Within PBEsol on HSE06 geometries, a complex of Ge-site Al and a vacancy on the O sublattice in α-quartz germania [P3121] (charge 0, spin 1/2, about C1 symmetry, nucleus: Ge with 4 O at 1.73 to 1.75 Å, 3.17 Å from the atom with the most spin) is found to have an e²qQ/h of ⁷³Ge of 8.55 MHz and a N↑ − N↓ in the atom's Voronoi cell of 0.015 electrons.